First-principles data

Calculations on Mg2TeI2 in R-3m (start: r²SCAN) with G₀W₀@r2SCAN yield a least direct gap by G0W0 from r2SCAN of 3.98 eV and an excess of the least direct gap over the band gap by G0W0 from r2SCAN of 0.86 eV.
With r2SCAN+rVV10, we obtain for HfBeTl in Cmcm a density of 12.07 g/cm³, an energy above competing phases of 133 meV/atom, a cohesive energy of 4.37 eV/atom and a states at Fermi level of 0.46 per eV per atom.